Computed values

Compound & Space group & Case & Functional & Result & observed \\
\hline
Ta3S2 & I4/mmm & no spin & r2SCAN+D4 & density 11.46 g/cm³; states at Fermi level 0.35 per eV per atom & - \\
β-WB & Cmcm & - & r²SCAN & density 15.62 g/cm³; energy above competing phases 15 meV/atom; cohesive energy 7.44 eV/atom; states at Fermi level 0.38 per eV per atom & density 15.73 g/cm³ (orthorhombic high-temperature form); WB (tetragonal, I41/amd): cohesive energy 7.73 eV per atom (atomization energy from thermochemical data at 298 K) \\
cubic Sn3Ag4Se8 & P4132 & - & r2SCAN+rVV10 & density 6.73 g/cm³; energy above competing phases 1 meV/atom; cohesive energy 3.30 eV/atom & - \\
orthorhombic Hf3CN2 & Immm & - & r²SCAN & density 13.38 g/cm³; states at Fermi level 0.249 per eV per atom & - \\
orthorhombic GaY2P & Cmcm & - & HSE & density 4.91 g/cm³; energy above competing phases 14 meV/atom & - \\
orthorhombic SiSe & Pmma & - & r2SCAN+rVV10 & density 3.35 g/cm³; energy above competing phases 68 meV/atom; cohesive energy 4.07 eV/atom & - \\
orthorhombic Al4ZnNi2La & Immm & - & r²SCAN & density 5.29 g/cm³; energy above competing phases 34 meV/atom; cohesive energy 4.21 eV/atom; states at Fermi level 0.36 per eV per atom & - \\
orthorhombic Ti4Sr3BaO12 & Pmm2 & - & HSE & density 5.37 g/cm³; energy above competing phases 4 meV/atom & - \\
orthorhombic CdLuCsTe3 & Cmcm & - & r2SCAN+rVV10 & density 6.16 g/cm³; energy above competing phases -13 meV/atom; cohesive energy 3.61 eV/atom & density 6.106 g/cm³ (orthorhombic, X-ray density) \\
LiPt & P-6m2 & - & r²SCAN & density 12.33 g/cm³; energy above competing phases -71 meV/atom; cohesive energy 4.26 eV/atom; states at Fermi level 0.28 per eV per atom & - \\
trigonal Bi2Pb2Se5 & P-3m1 & - & r2SCAN+rVV10 & density 7.82 g/cm³; energy above competing phases 3 meV/atom; cohesive energy 3.29 eV/atom & - \\
Pd4AuB & C2/m & - & r²SCAN & density 12.27 g/cm³; cohesive energy 4.56 eV/atom; states at Fermi level 0.306 per eV per atom & - \\
cubic AuCa3N & Pm-3m & - & r²SCAN & density 4.96 g/cm³; energy above competing phases 34 meV/atom; cohesive energy 3.74 eV/atom; states at Fermi level 0.49 per eV per atom & - \\
FeB-type LaSi & Pnma & - & r²SCAN & density 5.35 g/cm³; cohesive energy 5.10 eV/atom & density 5.386 g/cm³ (orthorhombic, X-ray density) \\
cubic FeBe15S16 & I-43m & - & r²SCAN & density 2.47 g/cm³; energy above competing phases 19 meV/atom; cohesive energy 4.56 eV/atom & - \\
triclinic In3CdAsTe4 & P1 & - & r2SCAN+rVV10 & density 5.72 g/cm³; energy above competing phases 7 meV/atom; cohesive energy 2.92 eV/atom & - \\
Pt2AuH2 & I4/mmm & - & r²SCAN & density 17.67 g/cm³; energy above competing phases 118 meV/atom; cohesive energy 3.77 eV/atom; states at Fermi level 0.18 per eV per atom & - \\
α-B2O3 & P3121 & - & r²SCAN & density 2.52 g/cm³; energy above competing phases -1284 meV/atom; cohesive energy 6.72 eV/atom & density 2.56 g/cm³ (B2O3-I (hexagonal)), cohesive energy 6.4718 eV per atom (hexagonal, 0 K) \\
MnCo & Pm-3m & - & r²SCAN & density 8.25 g/cm³; energy above competing phases 70 meV/atom; cohesive energy 4.08 eV/atom; states at Fermi level 0.74 per eV per atom & - \\
cubic PaLaBa2O6 & Fm-3m & - & r²SCAN & density 6.64 g/cm³; energy above competing phases 85 meV/atom; cohesive energy 6.63 eV/atom & - \\
triclinic SnZnCu2Te3Se & P1 & - & r²SCAN & density 5.90 g/cm³; energy above competing phases 36 meV/atom; cohesive energy 3.04 eV/atom & - \\
tetragonal Mn2YGe2 & I4/mmm & without spin polarization & r²SCAN & density 7.09 g/cm³; cohesive energy 3.83 eV/atom; states at Fermi level 1.234 per eV per atom & Mn2YGe2 (ThCr2Si2 type, I4/mmm): density 6.63 g/cm³ (powder, 293 K, from lattice constants, neutron diffraction) \\
cubic BeZn3Te4 & P-43m & - & r2SCAN+rVV10 & density 5.58 g/cm³; energy above competing phases 12 meV/atom; cohesive energy 2.87 eV/atom & - \\
trigonal CrSrTeO6 & P312 & - & r²SCAN & density 4.93 g/cm³; energy above competing phases 13 meV/atom; cohesive energy 4.79 eV/atom & - \\